Simulation summary

(100)-oriented Pd₂Eu₅ surface [C2/c], 8.2 Å film
functional: r2SCAN
magnetic moment: 5.2 μB per atom

Zn₂Sr₄Sb₃P [Cm]
functional: HSE06
mean distance from Sb to its 2 nearest neighbours: 2.763 Å
mean distance from P to its 2 nearest neighbours: 2.477 Å